Computed values

Rb₂NbO₃F, slab cut parallel to the (100) plane, about 10 Å thick by DFT (r2SCAN) => electron affinity 3.01 eV